According to r2SCAN+rVV10, MgZnSn2Sb4 in I-4 has a cell volume per atom of 32.7 Å^3/atom.
According to r2SCAN, tetragonal SrNi2As2 in I4/mmm, #139 has a modulus of elasticity in shear of 33 GPa and a Young's modulus of 85 GPa.
According to r2SCAN, orthorhombic ScNb3C4(201) surface in Cmmm, #65 has a work function Φ of 3.59 eV.
According to r2SCAN, tetragonal BaIn2Al2(001) surface in I4/mmm, #139 has a surface energy of 0.80 J m⁻².
According to r2SCAN, Ni2AlP in P21/c has a magnetic moment of 0.00 μB/atom.
According to r2SCAN, the (110) surface of FeAs2 in Pnnm (no spin) has a surface energy of 1.66 J m⁻².
At the r2SCAN level, monoclinic In5As3S3 in Cm, #8 shows an enthalpy of formation of -0.53 eV per atom.
At the r2SCAN level, the (010) surface of CuGePS in Pca21 shows a surface energy of 0.35 J m⁻².
At the r2SCAN level, orthorhombic HgGa2Se3 in Pmma, #51 (temperature: 300, grain: 20) shows a r2SCAN Boltzmann-transport lattice thermal conductivity κ_l along the best-conducting direction at 300 K of 1.30 W m-1 K-1, an average lattice thermal conductivity κ_L at 300 K without isotope scattering (Boltzmann transport equation, r2SCAN) of 0.86 W m-1 K-1, a Γ_4ph/Γ_total of heat-carrying phonons at 300 K (r2SCAN, BTE) of 24.0 %, a phonon MFP at 50% of cumulative κ_L at 300 K from the Boltzmann transport equation with r2SCAN of 4.9 nm, a r2SCAN phonon thermal conductivity in the a direction at 300 K from Boltzmann transport theory of 0.77 W m-1 K-1 and a r2SCAN lattice thermal conductivity κ_L in the b direction at 300 K from the phonon Boltzmann equation of 1.30 W m-1 K-1.
According to r2SCAN, orthorhombic Sm3CuO in Cmcm, #63 has a theoretical density of 8.14 g/cm3, an energy relative to competing phases of 17 meV/atom and a density of states at the Fermi level of 0.68 per eV per atom.
At the r2SCAN level, orthorhombic BaMg2F6 in Pnma, #62 shows a theoretical density of 4.05 g/cm3, an energy relative to competing phases of 25 meV/atom and a cohesive energy of 5.13 eV per atom.
At the r2SCAN level, Sr3Ta2O8 in I41/a shows a magnetic moment of 0.00 μB/atom.
According to r2SCAN+U+rVV10, tetragonal CaCo2O4 in I41/a, #88 has a theoretical density of 4.83 g/cm3 and an energy relative to competing phases of 105 meV/atom.
At the PBEsol, with HSE06's band energies level, CdTe (carriers: both) shows an ambipolar charge-carrier mobility (μ_amb) of 183.5 cm²/Vs.
According to r2SCAN, tetragonal CoPt8 in I4/mmm, #139 has a theoretical density of 20.00 g/cm3, an energy relative to competing phases of -7 meV/atom, a cohesive energy of 5.65 eV per atom and a density of states at the Fermi level of 1.05 per eV per atom.
At the r2SCAN+rVV10 level, rhombohedral Mg3In2Se6 in R3, #146 shows a cell volume per atom of 27.7 Å^3/atom.